Simulation summary

crystal  space group  system  functional  shortest Ga-P distance (among the unstrained crystal's neighbours, at the highest stress) [Å]  longest Ga-P distance (among the unstrained crystal's neighbours, at the highest stress) [Å]  shortest Ga-As distance (among the unstrained crystal's neighbours, at the highest stress) [Å]  longest Ga-As distance (among the unstrained crystal's neighbours, at the highest stress) [Å]
GaAs  F-43m  ordered alloy with phosphorus at a site fraction x = 1/4 on the arsenic sublattice, cell formula Ga4As3P, SG P-43m, charge 0, tensile axis [111], other σ_ij = 0  r²SCAN  2.4  2.76  2.46  2.79